Simulation summary

When the bimolecular gas-phase abstraction step CH3 + IrH(CO)4 → CH4 + Ir(CO)4 is calculated with CCSD(T)//ωB97X-D3(BJ) (remark: the same calculation in ωB97M-V missed its lab check on transition metals' reaction enthalpies; strong spin-orbit coupling is left out), the reaction enthalpy at 298 K is -124.5 kJ/mol.
We ran DFT (r2SCAN) on an O atom (bonded to 2 Ga and 1 Zn; 2.82 Å from the defect) at an O vacancy holding one H (charge +1; as H on metal; the missing O was bonded to 2 Ga and 1 Zn; nearest metals Ga at 1.9 Å, Zn at 2.7 Å, Ga at 3.1 Å, Zn at 3.2 Å and Ga at 3.3 Å) in low-density amorphous InGaZnO4 (5.24 g/cm³) (remark: not checked against measurements; a learned potential made the glass; without the cell's charged background, about 0.2 eV higher per unit of positive charge; with the core hole its sign may differ) and found that its initial-state O 1s binding-energy shift (relative to its element's mean in the defect-free film) is -0.34 eV and its initial-state O 1s binding-energy shift (relative to the same atom without the defect) is 0.01 eV.
When HfCl4 adsorbed on a full inhibitor layer of benzotriazole (bound by benzotriazole → C6H4N3* + ½ H2; 4.7 per nm²) on bare Cu(111) (1.48 nm² cell) is calculated with optB88-vdW//r²SCAN+rVV10 (remark: not checked against measurements), the molecular adsorption energy (negative if bound) is -0.44 eV.
We ran r²SCAN + SOC + a Boltzmann size-effect model on LiIrAl2 in Fm-3m (orientation-averaged, single crystal, diffuse surface scattering (p = 0)) (remark: not checked against measurements; its bulk resistivity comes from a calculation that missed its lab check) and found that its square-wire resistivity at 295 K (5 nm wide) is 28.9 μΩ cm, its square-wire resistivity at 295 K (10 nm wide) is 19.9 μΩ cm, its square-wire resistivity at 295 K (20 nm wide) is 15.4 μΩ cm and its square-wire resistivity at 295 K (50 nm wide) is 12.7 μΩ cm.
We ran scalar-relativistic LDA on the Be + Cr system (two neutral atoms in free space) (lowest-lying state found, classical elastic scattering, repulsive part of the interaction, vs. relative kinetic energy) (remark: not checked against measurements) and found that its momentum-transfer cross section (at 100 eV) is 1.66 Å², its momentum-transfer cross section (at 300 eV) is 0.883 Å², its momentum-transfer cross section (at 1000 eV) is 0.362 Å² and its momentum-transfer cross section (at 3000 eV) is 0.140 Å².
We ran r²SCAN+rVV10 on La/Ta co-substituted Hf0.5Zr0.5O2 (monoclinic, P21/c) with cation fractions of 3.12% and 3.12%, respectively (fully relaxed Hf15Zr15LaTaO64 supercell, one special quasi-random structure) and found that its monoclinic angle is 98.9 degrees and its volume per cation site is 34.85 Å³.
We ran DFT (r2SCAN) on c-Ge (Fd-3m) containing 1.4×10²¹ Te atoms per cm³ on lattice sites (3.12 at.%) (periodic array of neutral dopants, at the undoped r2SCAN lattice, conduction band edge taken at L) (remark: not checked against measurements) and found that its change from spin-orbit coupling in the Fermi level's depth in the band (undoped host with as many electrons in rigid bands) is 0.000 eV.
We ran DFT (PBEsol) on cerium-doped HfO2 in the polar Pca2_1 phase, Ce on 9.38% of cation sites (at zero stress, one Hf29Ce3O64 SQS realization, spatially uniform switching, roles of polar and spacer layers exchanged) (remark: the same calculation in r2SCAN+rVV10 missed its lab check; another path to the same state is lower; real films switch at far lower fields) and found that its intrinsic coercive field from the path's steepest slope (forward) is 14.9 MV/cm and its intrinsic coercive field from the path's steepest slope (backward) is 14.8 MV/cm.
When monoclinic (P21/c) Hf0.5Zr0.5O2 with Ge on 6.25% of the cation sites (clamped to the polar phase's (001) plane at -2% biaxial strain, in its own lowest orientation, one quasi-random Hf15Zr15Ge2O64 cell) is calculated with r²SCAN+rVV10 (remark: not checked against measurements), the shortest edge of the pseudocubic cell is 4.917 Å, the middle edge of the pseudocubic cell is 5.172 Å and the longest edge of the pseudocubic cell is 5.342 Å.
We ran RPBE on r²SCAN geometries on Ir_Ta substitutional defect in amorphous Ta4N (mean across local environments, one per site) (remark: not checked against measurements; a learned potential made the glass; sites were chosen for an easy hop of the host's atom) and found that its binding energy to a neighbouring Ta vacancy (positive if they attract) is -0.08 eV, its barrier to hop into a neighbouring Ta vacancy is 1.71 eV and its activation energy of the vacancy hop relative to Ta's own (barrier difference less binding) is 0.90 eV.
We ran scalar-relativistic r²SCAN on an isolated pair of neutral Cd and La atoms (lowest electronic state found, positive if the La end is positive) and found that its dipole moment (0.35 Å apart) is 0.10 D, its dipole moment (0.4 Å apart) is 3.59 D, its dipole moment (0.45 Å apart) is 1.28 D, its dipole moment (0.5 Å apart) is 0.47 D, its dipole moment (0.6 Å apart) is -0.24 D and its dipole moment (0.7 Å apart) is 1.93 D.
We ran ωB97M-V/SMD//B3LYP-D4 with no outer waters on [Cu(C2H3N3)2(H2O)3]2+ in water (square pyramidal, doublet, ligand bound by 2 ring N, protonated at ring N ×2; ligand, in any protonation state: 1,2,4-triazole) and found that its intrinsic atomic orbital charge on Cu is 1.41 e, its mean intrinsic atomic orbital charge per 1,2,4-triazole ligand is 0.19 e, its mean intrinsic atomic orbital charge per water ligand is 0.07 e, its intrinsic atomic orbital charge on the most positive H is 0.440 e and its spin population on Cu is 0.75.